compound & space group & system & method & remark & result \\
\hline
amorphous indium zinc oxide (2:1 In:Zn) with one O replaced by Cl & - & charge +1, as a chloride ion, with Cl bonded to Zn at 2.40 Å, In at 2.61 Å & r2SCAN & a learned potential made the glass & highest harmonic wavenumber of the defect's atoms, with the host held 252 cm-1; Bader charge of that Cl -0.69 e \\
Co_W–H_ad complex in free-standing monolayer 2H-WSe₂ & - & - & r2SCAN+rVV10 & such values missed their lab check & transition level above valence band (+1/0) 0.18 eV; transition level below conduction band (+1/0) 1.52 eV; transition level relative to the vacuum level (+1/0) -5.17 eV; transition level above valence band (0/-1) 1.16 eV; transition level below conduction band (0/-1) 0.54 eV; transition level relative to the vacuum level (0/-1) -4.18 eV \\
bare Si(100)-p(2×2) surface with asymmetric dimers & - & one impact of a neutral 25 eV N atom, incidence along the surface normal, lateral distance 1.79 Å to an Si atom at the top and 0.84 Å to an Si atom 1.4 Å below the top, slab temperature 0 K & r2SCAN molecular dynamics & one trajectory, not a mean & greatest depth of the N (below the host's highest atom, negative above it) 3.73 Å; closest approach of the projectile to any Si atom 1.18 Å; greatest recoil energy of any of the slab's Si atoms 11.00 eV \\
wurtzite ZnO & P63mc & Ag on Zn's site next to a vacancy of Zn, charge +1, spin 1, about C1 symmetry, nucleus: O with 3 Zn at 2.01 Å, with the most spin & HSE06 & the ground state is unsure & isotropic ¹⁷O hyperfine coupling a -27.0 MHz; axial ¹⁷O hyperfine coupling b (A∥ = a + 2b) -63.4 MHz; quadrupole coupling eQVzz/h of ¹⁷O -13.5 MHz; field-gradient asymmetry η 0.02; net spin on the atom (in its Voronoi cell) 0.867 electrons; net s spin on the atom (in its PAW sphere) 0.013 electrons \\
uncovered (0001) face of ruthenium & - & band of the symmetric W-C stretch of C bonded to O and W (one mode per cell) at the reacting site before the step W(CO)5* → W(CO)4* + CO* (earlier: W(CO)6 dissociates at its bond to CO), computational cell 1.0 nm² in area & r2SCAN+rVV10 & - & mean length of the stretching bonds 2.028 Å; Cartesian force constant between the bond's two atoms (along the bond) 9.0 eV/Å²; share of the named motion in the band 66 % \\
zinc-blende GaAs & F-43m & B on Ga's site next to a vacancy of As, net spin 0 μB at charge +1 and 1 μB at charge 0, in a metastable form at charge 0 & HISS & - & mass-weighted displacement ΔQ between the charge states (+1/0) 1.60 amu^½ Å; largest displacement of an atom between the charge states (+1/0) 0.19 Å \\
Hf₀.₅Zr₀.₅O₂ in the tetragonal P42/nmc structure with Al replacing 6.25% of the cations and F replacing 3.12% of the anions & - & no applied stress, one SQS realization with cell contents Hf₁₅Zr₁₅Al₂O₆₂F₂ & LDA & not checked against measurements & mean optical permittivity 5.20 \\
TaP & I4₁md & free-standing (112) slab, 3.04 nm thick,, 28-atomic-layer slab, asymmetrically terminated, topmost layer Ta & PBEsol + non-self-consistent spin-orbit coupling on rescaled r2SCAN geometries & functionals differ widely on its moments & density of states at the Fermi level 0.256 states/(eV atom) \\
amorphous SiO₂ surface with a free OH density of 1.4 nm⁻² & - & recoil ejection of Si from the surface, PKA: Si with 4 Si–O bonds to the surface, depth from topmost atom: 1.27 Å, direction: outward normal, cell: 1.45 nm², temperature: 0 K & HSE06 on r2SCAN geometries & not checked against measurements; a learned potential made the glass & frozen-atom removal energy (to take neutral Si far away with every atom frozen) 19.54 eV \\
reaction Rh(CH2CHCH2)(CO)2* → Rh(CO)2* + CH2CHCH2* on Si-terminated MnP-type RhSi(011) (axes b < a < c) precovered with 12.6 H per nm² & - & slab area 1.58 × 10⁻¹⁴ cm² per cell & harmonic transition-state theory on optB88-vdW//rev-vdW-DF2 & the same calculation in rev-vdW-DF2 missed its lab check on clean surfaces' barriers; the layer rearranges into a higher form than its reference, and a lower one may exist; the surface itself rearranges; only an estimate, as no saddle converged; may be too fast, as any rise to the separated fragments isn't counted & log10 of the forward rate constant in s⁻¹ (200 °C) 10.0; log10 of the forward rate constant in s⁻¹ (300 °C) 10.7; log10 of the forward rate constant in s⁻¹ (400 °C) 11.3 \\
dissociation of adsorbed Mo((CH₃)₃CN)2Cl₂ into Mo((CH₃)₃CN)2Cl* plus Cl* on molybdenum ((110) facet) preloaded with 14.3 Al per square nanometre & - & slab area 1.75 × 10⁻¹⁴ cm² per cell & r2SCAN+rVV10//rev-vdW-DF2 & the same calculation in rev-vdW-DF2 missed its lab check on clean surfaces' barriers & energy of the transition state relative to the gas-phase reactant -2.92 eV \\
amorphous GaZnO_x (Ga/Zn = 1/2) & - & O atom (bonded to 2 Ga and 1 Zn; 3.70 Å from the defect) at interstitial H (charge -1; as a hydroxyl; nearest metals Ga at 2.5 Å, Zn at 2.6 Å, Zn at 2.7 Å, Zn at 2.8 Å and Ga at 2.8 Å) & r2SCAN & not checked against measurements; a learned potential made the glass; metals trap two of the electrons, and in HSE06 such forms are almost never as stable as charge +1; without the cell's charged background, about 0.2 eV higher per unit of positive charge; with the core hole its sign may differ & initial-state O 1s binding-energy shift (relative to its element's mean in the defect-free film) 0.00 eV; initial-state O 1s binding-energy shift (relative to the same atom without the defect) 0.20 eV \\
InGaAs₂ & - & Ga PKA, CuAu-ordered zinc blende, 4 As nearest neighbours, 144-atom supercell at 0 K, recoil along [-0.75 1 0.93], 65° from the nearest bond direction, impact parameter 2.0 Å to the In atom 3.6 Å ahead, single trajectory, 8.29 eV recoil energy & r2SCAN molecular dynamics & - & kinetic energy of the struck atom (at 5.19 fs) 8.09 eV; kinetic energy of the struck atom (at 7.56 fs) 7.92 eV; kinetic energy of the struck atom (at 12.4 fs) 7.50 eV; kinetic energy of the struck atom (at 17.38 fs) 7.05 eV; kinetic energy of the struck atom (at 27.81 fs) 6.18 eV; kinetic energy of the struck atom (at 39.04 fs) 5.17 eV \\
monolayer MoS2, with one top S in 16 missing & - & reaction ZnEt2 → ZnEt* + Et* (dissociative adsorption), slab model with a 1.40 nm² lateral cell & RPBE//r2SCAN+rVV10 & not checked against measurements; a structure isn't fully relaxed & reaction energy (from the separated reactants to the product) 2.17 eV \\
Ag on Ru's site in amorphous Ru50Zr50 & - & mean over sites & r2SCAN & not checked against measurements; a learned potential made the glass & substitution energy (against bulk Ag and bulk Ru) 0.69 eV \\
product complex for the gas-phase ligand-exchange reaction RuHCl₃ + SiH₄ → RuH₂Cl₂ + SiH₃Cl & - & multiplicity = 1 & ωB97X-D3(BJ) & a ground state's spin is unsure & entropy at 298 K and 1 bar relative to the separated reactants -149.2 J/(mol K) \\
La₂O₃ glass & - & reaction La-O + CH3OH → La-OCH3 + H-O of one molecule with one La-O bond, one La–O bond (2.37 Å, chosen for a low saddle-point energy), La under attack 5-fold coordinated by O, leaving O 4-fold by La at 103°, 112° and 139° to the bond & rev-vdW-DF2 on r2SCAN+rVV10 geometries & the same calculation in r2SCAN+rVV10 missed its lab check on reaction energies; a learned potential made the glass; other bonds change too; the search is unsure in glasses with a metal; the molecule falls apart with no barrier; the attacked bond doesn't fully break & reaction energy (from the free gas and the empty glass, negative if favourable) -0.56 eV \\
β-Si₃N₄(0001) with 6.0 × 10^14 cm⁻² NH₂ and 6.0 × 10^14 cm⁻² NH & - & etch step (*N)2SiF2 + HF(g) + NH3(g) → (*N)SiF3 + *NH + NH3(g) (HF breaking the Si-N back bond, with NH3 as the proton's relay; once the site has reacted with 1 HF; the site also has a dative bond to *NH2), periodic surface cell, 1.50 nm² in area & HSE06-D3(BJ)//r2SCAN+rVV10 & not checked against measurements; other bonds change too & reaction energy (from the separated reactants to the separated products, at the best site found) -1.41 eV \\
BPSG (Si₂₈B₆P₄O₇₅ model, Si:B:P = 14:3:2) & - & reaction Si-O + H2S → Si-SH + H-O of one molecule with one Si-O bond, at one 1.6 Å bond selected for low product energy, attacked Si coordinated by 4 O, leaving O by 1 B and 1 Si, Si–O–B angle 140° & PBE0-D3(BJ) on r2SCAN+rVV10 geometries & not checked against measurements; the glass is a bond-switching model & energy of the molecule beside the bond before it reacts (relative to the free gas and the empty glass) -0.38 eV \\
substrate-free Hf₀.₅Zr₀.₅O₂ film 6 cation layers thick, cut parallel to the (-111) plane of the monoclinic P21/c crystal & - & alternate hafnium and zirconium planes, bare faces, 2 samarium in place of hafnium and 1 oxygen vacancy per 44 Å² cell, dopants in the first cation layer from the surface & r2SCAN+rVV10 & not checked against measurements; the k-mesh can miss a band edge; 4f levels left out & ionisation energy (face near the dopants) 5.57 eV; ionisation energy (far face) 6.83 eV; electron affinity (face near the dopants) 1.70 eV; electron affinity (far face) 2.97 eV; calculated band gap (counting any surface states) 3.87 eV \\
monolayer CuScP₂Se₆ in the CuInP₂S₆ structure & - & uniform polarization switching, lattice not relaxed along the path & PBEsol & not checked against measurements & switching barrier 13.36 meV per 10-atom cell \\
amorphous InGaO_x (In/Ga = 1/1) & - & nearest metal to an H on metal at an O vacancy holding two H (charge +2) & r2SCAN ΔSCF & not checked against measurements; a learned potential made the glass; some sites aren't minima in HSE06 & scatter (1σ) of the core-level Ga 2p binding-energy shift (over 7 sites where that is Ga) 0.28 eV \\
nitrided SiO₂/4H-SiC (polar faces) & - & O atom (bonded to 3 Si at 1.75 to 1.76 Å; 4.2 Å from the defect's centre; 3.1 Å into the amorphous SiO2 from the interface at the Si face (0001) of 4H-SiC) at an O vacancy (charge +2; 5.4 Å into the amorphous SiO2 from the interface at the C face (000-1) of 4H-SiC) in a stack & PBEsol ΔSCF on HSE06 geometries & atoms' shifts narrowly missed their lab check; one small model of the interface; not converged with the cell's size & core-level O 1s binding-energy shift (relative to the same atom without the defect) 2.54 eV; initial-state part of the O 1s shift (relative to the same atom without the defect) 2.61 eV; final-state (screening) part of the O 1s shift (relative to the same atom without the defect) -0.07 eV \\
non-crystalline In–Ga–Zn oxide with [In]:[Ga]:[Zn] = 2:1:1 & - & O atom (bonded to 1 In and 2 Ga; 2.88 Å from the defect) at an O vacancy holding one H (charge -1; as H on metal; the missing O was bonded to 1 In, 1 Ga and 1 Zn; nearest metals Ga at 1.5 Å, In at 1.8 Å, Zn at 2.1 Å, In at 3.6 Å and In at 3.6 Å) & r2SCAN & not checked against measurements; a learned potential made the glass; it may ionize in a larger cell; metals trap two of the electrons, and in HSE06 such forms are almost never as stable as charge +1; without the cell's charged background, about 0.2 eV higher per unit of positive charge; with the core hole its sign may differ & initial-state O 1s binding-energy shift (relative to its element's mean in the defect-free film) 0.08 eV; initial-state O 1s binding-energy shift (relative to the same atom without the defect) -0.22 eV \\